ωB97M-V/SMD//B3LYP-D4 gives rupture of the Si–O linkage of Si(OH)F$_{2}$-OSiH$_{3}$ (a molecular model of SiO$_{2}$) on attack by HF together with H$_{3}$PO$_{4}$ in water (associative route in 1 M pre-associated etchant with 3 extra explicit solvent waters) (remark: this method missed its lab check) a ΔE$_{elec}$ of INT2 (adduct) vs. separated reactants of -35.7 kJ/mol.